Simulation summary

Compound & Case & Method & Remark & E − [0.75 E(rs-MgO) + 0.25 E(wz-BeO)] [meV per formula unit] \\
\hline
Be-doped rock-salt MgO (4 Be replacing Mg in 16 formula units) & one quasi-random structure, cell and atomic positions fully optimized & DFT (PBEsol) & not checked against measurements & 286.5 \\